Compound & System & Functional & Boron–nitrogen separation along the bond to the leaving group [angstrom] & Imaginary frequency magnitude [cm^-1] \\
\hline
second transition state in the aqueous cleavage of the B-N bond of B(NH2)2-NHB(NH2)2 (a cluster model of boron nitride) by OH⁻ & 3 further explicit waters, etchant at 1 mol/L, associative path; at this point: H transfer & B3LYP-D4/C-PCM & 1.596 & 1075 \\